DFT results

Calculations on the first intermediate in the aqueous oxidation of the Ga-Sb bond of Ga(OH)2(H2O)-SbH2 (a cluster model of GaSb) by Br2 (3 further explicit waters, etchant at 1 mol/L, multistep oxidation; at this point: with the bond whole and no new group other than water on the metal after the oxidant has split) with ωB97M-V/SMD//B3LYP-D4 yield a Ga-Sb Wiberg bond order (bond to the leaving group) of 0.59, an intrinsic atomic orbital charge on the central Ga of 1.21 e and an intrinsic atomic orbital charge on the leaving Sb of 0.83 e.